Simulation summary

At the TASK level, Nb5Fe (P4/mmm) (-0.8% biaxial strain in the (001) plane) shows an average DOS within approximately ±0.2 eV of the Fermi level of 0.902 states/eV per atom, a spin polarisation near the Fermi level of 10.52 % and a maximum site-projected spin moment of 2.535 μ_B.